First-principles data

formula & system & method & remark & dissolution energy relative to bulk Ti [eV] & solution energy relative to a free Ti atom [eV] \\
\hline
extra Ti atom in OSG (SiCOH) with a methyl group on every Si & charge state +1, E_F at midgap, averaged over the lowest-energy site of each cell & PBEsol on r²SCAN geometries & not checked against measurements; the glass is a bond-switching model & 2.16 & -3.67 \\